DFT (PBE) gives NiCo2S4 (nickel cobalt sulfide) (space group Fd-3m, cubic) (+1.6% uniaxial strain along [110]) a density of states N(E) averaged over approximately E_F ± 0.4 eV of 0.541 states/eV per atom.
r2SCAN+D3(BJ)-ATM gives Ca3Cu2O4Cl2 (space group I4/mmm, tetragonal) (-2.4% uniaxial strain along [001]) a density of states N(E) averaged over approximately E_F ± 0.4 eV of 0.140 states/eV per atom.
DFT (r2SCAN) gives LaZn3Si2 (lanthanum zinc silicide) (space group P6/mmm, hexagonal) (started as P63/mcm) a density of states N(E) averaged over approximately E_F ± 0.4 eV of 0.435 states/eV per atom and an energy relative to the P6/mmm phase of 4.93 meV atom⁻¹.
DFT (r2SCAN) gives WSnS4 (tungsten tin sulfide) (space group Imma, orthorhombic) (+1% uniaxial strain along [010]) a density of states N(E) averaged over approximately E_F ± 0.4 eV of 0.358 states/eV per atom, a strain energy of 0.285 meV atom⁻¹ and an axial stress under uniaxial loading (tensile positive) of 0.392 GPa.
DFT (r2SCAN) gives intermetallic Ag3CuIn8 (space group C222, orthorhombic) (-4.5% biaxial strain in the (001) plane, other dimensions held) (remark: doubtful) a density of states N(E) averaged over approximately E_F ± 0.4 eV of 0.278 states/eV per atom and a strain energy of 54.97 meV atom⁻¹.
DFT (PBEsol) gives CoNi3Si2 (cobalt nickel silicide) (space group P21/m, monoclinic) (+3.6% biaxial strain in the (001) plane) a density of states N(E) averaged over approximately E_F ± 0.4 eV of 0.549 states/eV per atom and a half-trace of the in-plane stress tensor (compression negative) of 10.55 GPa.
DFT (PBE) predicts that HfCo6Ge6 (space group P6/mmm) (-2.4% uniaxial strain along [1-100]) has a density of states N(E) averaged over approximately E_F ± 0.4 eV of 0.739 states/eV per atom, a strain energy of 6.532 meV atom⁻¹ and an axial stress under uniaxial loading (tensile positive) of -6.553 GPa.
PBE+D3(BJ) gives ordered W0.25Mo0.75Te2 (space group Pm, monoclinic) (+2% uniaxial strain along [010]) a density of states N(E) averaged over approximately E_F ± 0.4 eV of 0.346 states/eV per atom, a strain energy of 3.390 meV atom⁻¹ and an axial stress under uniaxial loading (tensile positive) of 1.982 GPa.